a-Al₂O₃ with Mo(110) top and bottom electrodes, Al atom (bonded to 6 O at 1.85 to 2.09 Å; 3.0 Å into the amorphous Al2O3 from the electrode's outer plane) in a stack
functional: PBEsol ΔSCF on r2SCAN geometries
remark: atoms' shifts narrowly missed their lab check; one small model of the interface; the stack has a lower, rebuilt form; the oxide's binding energies are probably too high
Al 2p CEBE (zero at EF, scale calibrated to one measured line): 74.96 eV